According to HSE, the lanthanum yttrium scandium antimonide LaYSc2Sb2 (space group Imma, #74) has a calculated band gap of 0.00 eV.

According to HSE, BaSr2NiS3O (space group C2/c, #15) has a ΔHf of -1.81 eV/atom.

At the vdW-DF2 level, InGaPSb (space group Pmm2, #25) (ε_[100] = +3%, uniaxial) shows a lowest zone-center optical phonon frequency (negative if imaginary) of 31.65 cm-1.

At the PBEsol+D3(BJ) level, CsSbSTe (space group R3m) shows an average electronic part of the relative permittivity of 10.89 and a long-wavelength refractive index n∞ averaged over polarisation directions of 3.301.

At the HSE06+D3(BJ) level, Ag2Ga2SSe3 (space group R3m) shows a calculated band gap of 0.00 eV.

At the PET-OMat-S (machine-learned potential) level, Cd2HgZnSTe3 (space group Amm2, #38) shows a shear modulus (VRH average) of 14.51 GPa, a VRH-averaged elastic modulus E of 38.60 GPa, a highest Gamma-point phonon wavenumber of the calculated cell of 222.8 cm-1, an alloy formation enthalpy from the Amm2 parent compounds Cd3ZnSTe3 and Hg3ZnSTe3 of -4.688 meV/atom, a Poisson's ratio (Hill) of 0.331 and a polycrystalline P-wave velocity of 3.129 km/s.

According to DFT-LDA, dizirconium carbide (space group R-3m, #166) has a density of electronic states g(E) within roughly 0.2 eV on either side of the Fermi level of 0.476 states/eV per atom and a mean Fermi speed of 4.100 10⁵ m/s.

At the PBEsol+DMFT level, the calcium palladium arsenide CaPd2As4 (space group I4/mmm, #139) shows a calculated band gap of 0.00 eV.